Simulation summary

- orthorhombic ordered Sn0.3125Ge0.6875 in #25, Ga at the Sn position (site 1 of 3), 1/10 substitution: r²SCAN substitution energy -0.06 eV
- LiPd4AgAl2 in R-3m: GGA-PBEsol (remark: doubtful) density of electronic states g(E) within roughly 0.4 eV on either side of the Fermi level 0.373 states/eV per atom
- B2 cobalt aluminide(110) slab in #221, 5.9 Å thick: PET-OMat-S (machine-learned potential) specific surface energy 2.10 J m⁻²
- tetragonal ordered Ge0.5Si0.5N in #122: r2SCAN+SOC average volume per atom 12.1 Å3/atom
- In2Ga2P3As in R3m, (11-20) surface, 10.2 Å film: PBE+D3 E_vac − E_CBM 4.14 eV
- orthorhombic NbHfC2 in #47, Y at the Hf position, biaxial ε∥ = +0.8% in (100) ({110} in cubic indices), 1/8 substitution: GGA-PBE substitution energy 1.77 eV
- monoclinic MoVGe4(010) slab in #11, 3.4 Å thick: GGA-PBEsol calculated band gap 0.00 eV
- monoclinic AlBP2(010) slab in #8, 5.0 Å thick: GGA-PBE total DOS at the Fermi energy 0.246 states/eV per atom